First-principles data

## fluorinated α-Al2O3(0001) with 15.3×10¹⁴ F/cm², ligand transfer F* + BBr3 → Br* + BFBr2, which hands Br to a top Al atom (originally bonded to 3 O and 3 F), 1.37 nm² surface cell
transition-state theory on ωB97M-V//r2SCAN+rVV10 results
remark: r2SCAN+rVV10 missed its lab check on barriers; a surface atom is also pulled from its site
log10(rate/s⁻¹) per free site, from the gas at 1 Torr and 150 °C: -26.9
log10(rate/s⁻¹) per free site, from the gas at 1 Torr and 250 °C: -21.6
log10(rate/s⁻¹) per free site, from the gas at 1 Torr and 350 °C: -17.9
log10 of the rate constant (s⁻¹) from the adsorbed state at 150 °C: -19.0
log10 of the rate constant (s⁻¹) from the adsorbed state at 250 °C: -13.0
log10 of the rate constant (s⁻¹) from the adsorbed state at 350 °C: -8.9

## amorphous In-Ga-Zn oxide (In:Ga:Zn = 1:1:2), In atom (bonded to 5 O at 2.06 to 2.17 Å), defect-free, quenched sample 2
LAK on r2SCAN geometries results
remark: such values missed their lab check, which had only other elements; a learned potential made the glass; the sign means little, as η is near 1
C_Q (e²qQ/h) of ¹¹⁵In: 131 MHz